At the HSE06 level, a defect pair of substitutional As on the Si site and substitutional Mg on the Si site in 4H-SiC (lowest-energy structure taken separately for each charge) (remark: not checked against measurements) shows a relaxation volume (charge 0) of 9.3 Å³, a slope of the formation energy with tensile biaxial strain in the (001) plane (charge 0) of -235 meV/%, a slope of the formation energy with tensile strain under uniaxial stress along [100] (charge 0, minimum over orientations) of -123 meV/% and a slope of the formation energy with tensile strain under uniaxial stress along [100] (charge 0, maximum over orientations) of -69 meV/%.